Simulation summary

BeIn$_2$S$_4$ in Fd$\bar{3}$m by DFT (r2SCAN) → heat of formation -0.8 eV/atom
Rb$_6$Tl$_8$O$_6$Te in R$\bar{3}$ by r2SCAN+rVV10 → heat of formation -0.9 eV/atom
BaZn in Cmcm by DFT-PBE → heat of formation -0.2 eV/atom
Nb$_3$O$_7$ in I$\bar{4}$m2 by DFT-PBEsol → heat of formation -2.7 eV/atom
NaLu$_5$C$_2$O$_4$ in C2/m by DFT (r2SCAN) → heat of formation -2.4 eV/atom
inverse spinel NiMn$_2$O$_4$ in Imma by r2SCAN+U → heat of formation -1.8 eV/atom
LiAlS$_2$ in Pmc2$_1$ by r2SCANh → heat of formation -1.5 eV/atom
NdNi₂Si₂ in I4/mmm, #139 by DFT-PBE → heat of formation -0.8 eV/atom